MEAM (force field) run on tetragonal CoNi5Al2 (I4/mmm) finished: isotropic shear modulus μ (Hill approximation) = 94.47 GPa, isotropic Young's modulus in the Voigt–Reuss–Hill (VRH) scheme = 242.4 GPa, highest Γ-point phonon frequency of the simulation cell = 405.3 1/cm, alloy formation enthalpy from the Pm-3m parent compounds Ni3Al and Co3Al = -3.651 meV per atom, Voigt-Reuss-Hill Poisson ratio ν_VRH = 0.283, longitudinal sound speed in the polycrystalline material = 6.508 km s⁻¹
PET-OMAD-S (machine-learned potential) run on tetragonal B7N4P3 (I-4m2) finished: isotropic shear modulus μ (Hill approximation) = 211.1 GPa, isotropic Young's modulus in the Voigt–Reuss–Hill (VRH) scheme = 493.9 GPa, elastic constant C11 = 511.3 GPa, elastic constant C12 = 71.68 GPa, elastic constant C13 = 146.2 GPa, elastic constant C33 = 499.2 GPa